Calculated properties

monoclinic benzene (C6H6), (001) in-plane biaxial strain of -3% by HSE06+D3 -> computed smallest direct gap 5.497 eV, energy relative to the unstrained cell 0.941 meV/atom, mean in-plane stress, positive in tension -0.378 GPa
potassium ytterbium selenide (KYbSe2) (P63/mmc) by ωB97X (remark: 4f levels left out) -> computed smallest direct gap 8.033 eV